Simulation summary

| Compound | Space group | Case | measured | Functional | Remark | Result |
|---|---|---|---|---|---|---|
| TaCrC2 | P-6m2, #187 | at p = 10 GPa | - | RPBE+SOC | - | density of states within about 0.2 eV of the Fermi energy 0.638 states/eV per atom; mean carrier speed at the Fermi energy 3.648 10⁵ m/s |
| SnZnTe2 | - | sheet, +1.5% biaxial strain in its plane | - | GGA-PBEsol | doubtful | ionization potential 5.72 eV |
| Li5SbO5 | C2/m | +1.5% uniaxial strain along [001] | - | GLLB-SC | - | electron band mass 0.63 m₀ |
| NaHg2 | P6/mmm, #191 | - | - | GGA-PBEsol | - | density of states within about 0.2 eV of the Fermi energy 0.320 states/eV per atom; free-carrier plasma energy averaged over all directions 6.669 eV; in-plane Drude plasma frequency 5.907 eV; free-carrier plasma energy in the c direction 7.978 eV; orientation-averaged ρλ product 12.97 10⁻¹⁶ Ω m²; bulk resistivity × MFP, basal plane 15.48 10⁻¹⁶ Ω m² |
| Ho2CoSi2 | C2/m, #12 | - | - | GGA-PBE | - | lattice parameter along the a axis 10.37 Å; lattice parameter b 4.119 Å; c-axis lattice parameter 9.946 Å; conventional unit cell angle β 119.2 deg |
| ZnLa4HgSe8 | I-4, #82 | -2% isotropic strain within the (001) plane | - | GGA-PBE | - | out-of-plane strain normal to (001) 2.131 % |
| TlGaF4 | I-4m2, #119 | - | - | GGA-PBE | doubtful | c-axis lattice parameter 3.894 Å; average nearest-neighbor distance at the 8-coordinate Tl site 2.999 Å |
| Pd2SbHg | Fm-3m, #225 | - | - | DFT-LDA | - | E_f -0.25 eV/atom |
| WMoS3Se | - | isolated sheet, in-plane uniaxial ε = +1.6%, ⊥ shortest lattice translation | - | GLLB-SC | - | electron band mass 0.37 m₀ |
| W2MoReS8 | P3m1, #156 | -2.4% biaxial strain parallel to (0001), zero out-of-plane strain | - | GFN1-xTB (tight binding) | doubtful: it relaxed to a cell whose proportions differ from the given one's by over 8% | density of states within about 0.4 eV of the Fermi energy 0.246 states/eV per atom; elastic strain energy 14.18 meV per atom; ⟨σ∥⟩ (tension positive) -5.461 GPa |
| MgTl2As2 | R-3m, #166 | with the lattice vectors of MgAl2As2 | - | GGA-PBEsol | - | density of states within about 0.2 eV of the Fermi energy 0.209 states/eV per atom |
| HfCo2 | Fd-3m, #227 | - | C11 256 GPa | CHGNet 0.3.0 (machine-learned potential) | - | Hill shear modulus 33.60 GPa; Young's modulus (Voigt–Reuss–Hill average) 94.52 GPa; C11 215.3 GPa; C12 145.5 GPa; C44 32.74 GPa; Poisson's ratio (Voigt–Reuss–Hill average) 0.407 |